DFT-PBEsol gives CsLi$_2$Au$_4$ (001) [P4/mmm] a work function φ of 1.52 eV. DFT-r2SCAN predicts that HfSbN [R$\bar{3}$m] has an enthalpy of formation of -1.10 eV/atom. DFT-r2SCAN predicts that In$_2$Sn$_2$O$_7$ [Pnma] has a density ρ of 7.14 g/cc and an E$_{coh}$ of 4.62 eV/atom. r²SCAN+rVV10 predicts that YZr2O5Cl [P-3m1] has a density ρ of 5.28 g/cc, an energy above the convex hull of competing phases of 51 meV atom⁻¹ and an E$_{coh}$ of 7.19 eV/atom. DFT-r2SCAN gives Nb5Ge4 [Pnma] a density ρ of 8.32 g/cc, an energy above the convex hull of competing phases of 49 meV atom⁻¹, an E$_{coh}$ of 5.75 eV/atom and a density of states at the Fermi level of 0.57 per eV per atom. G0W0@HSE06 predicts that Li$_3$As$_4$O$_{12}$ [C2/m] (start: HSE06) has a HSE06+G0W0 band gap of 2.54 eV, a minimum direct quasiparticle gap within a single spin channel (G_0W_0, HSE06 starting point) of 2.61 eV, a splitting between majority- and minority-spin conduction band edges in HSE06-based G0W0 of 3.69 eV and a splitting between majority- and minority-spin valence band edges in HSE06-based G0W0 of 0.10 eV. DFT-r2SCAN gives ZrVB$_4$ [Pbam] (remark: the magnetic order is undecided) a total magnetic moment per atom of 0.00 Bohr magnetons per atom. r²SCAN+rVV10 gives CuNbMo2Se6 [P63/mcm] a total magnetic moment per atom of 0.00 Bohr magnetons per atom. r²SCAN+rVV10 predicts that NbPdBe$_7$ [R$\bar{3}$m] has an atomic volume of 9.6 Å³/atom. r²SCAN+U+rVV10 gives ZnV$_2$O$_6$ (110) [C2/c] an E$_{surf}$ of 0.47 J m⁻². DFT-HSE06 predicts that TlTi11Ge11TaO48 [Amm2] has a total magnetic moment per atom of 0.00 Bohr magnetons per atom. r²SCAN+rVV10 predicts that HfSn2S6 [P-31m] has a hydrogenic donor binding energy of 51.6 meV, a donor Bohr radius of 8.5 Å and a static permittivity ε$_s$ in the screened Coulomb potential of a point charge of 17.2. r²SCAN+rVV10 gives Ba$_2$Ir [P$\bar{3}$m1] an atomic volume of 42.3 Å³/atom. DFT-r2SCAN gives Mg$_3$Ta$_2$Mo$_2$Si$_2$N$_{10}$ [P$\bar{3}$m1] (spin polarisation off) an atomic volume of 10.2 Å³/atom. DFT-r2SCAN gives RbK3Cu12Se8 [R-3m, #166] a density ρ of 4.55 g/cc, an energy above the convex hull of competing phases of 81 meV atom⁻¹ and an E$_{coh}$ of 3.39 eV/atom. DFT-r2SCAN gives Li$_6$CdGe$_3$Te$_2$Se$_4$S$_4$ [P1] a density ρ of 3.73 g/cc, an energy above the convex hull of competing phases of 40 meV atom⁻¹ and an E$_{coh}$ of 3.30 eV/atom. DFT-r2SCAN gives Li$_2$Al$_2$W$_3$TeO$_{16}$ [P1] a shear modulus of 77 GPa and a Young modulus of 195 GPa. a learned potential, on slabs that it relaxed and DFT didn't predicts that Cs$_2$V$_3$Sn$_2$Sb$_3$ [R$\bar{3}$m] has an area-weighted surface energy of the Wulff shape (MLIP-relaxed slabs, no DFT relaxation) of 0.31 J m⁻², an area fraction of the dominant facet family in the Wulff shape (MLIP-relaxed slabs, no DFT relaxation) of 70 %, a Wulff shape flatness (MLIP-relaxed slabs, no DFT relaxation) of 4.43, an elongation of the Wulff polyhedron based on surface slabs relaxed by a machine-learned force field instead of DFT of 1 and a Wulff particle sphericity Ψ (surface slabs relaxed by a machine-learning force field, not DFT) of 0.64. HSE06+D3 predicts that GaSiAsS [R3m] has an atomic volume of 21.3 Å³/atom. DFT-r2SCAN predicts that KGeNbO$_5$ [P$\bar{1}$] has an enthalpy of formation of -2.40 eV/atom. DFT-r2SCAN gives Ba$_6$Hf$_4$O$_{13}$ [P4/mmm] a mean specific surface energy of the Wulff polyhedron of 0.65 J m⁻², a dominant facet family's share of the equilibrium crystal shape (ECS) area of 60 %, a flatness of the equilibrium crystal habit of 2.69, an elongation ratio of the Wulff shape of 1 and a formation energy E$_f$ of 5 nm NPs of -3.295 eV/atom. r²SCAN+rVV10 gives Rb$_4$Mg$_2$S$_5$ [P1] an atomic volume of 30.2 Å³/atom. r²SCAN+rVV10 predicts that Cs$_2$C$_{14}$As$_3$ [P$\bar{1}$] has a largest atomic magnetic moment of 0.08 Bohr magnetons, a volume magnetization μ$_{0M}$ of 0.01 T and an absolute value of the spin polarization at E$_F$ of 59 %. DFT-r2SCAN predicts that Ho$_3$CoI$_3$ [P2$_1$/m] (remark: 4f moments left out) has a total magnetic moment per atom of 0.00 Bohr magnetons per atom.